Li$_6$SbBi (space group P$\bar{6}$m2) by r²SCAN (remark: doubtful: it includes the strain energy of another functional's geometry) => formation energy from the elements -0.7 eV atom⁻¹